Calculated properties

When a neutral Ir vacancy (site 2 of 3) in La2Ir4SbAs3 in P-4m2 (30-atom cell, from the pure elements) is calculated with r2SCAN, the formation enthalpy is 0.24 eV.

When neutral Va(Ba) in Ba2Pd4SnSb3 in P-4m2, tetragonal (30-atom cell, from the pure elements) is calculated with SevenNet-0 (machine-learned potential), the formation enthalpy is 3.21 eV.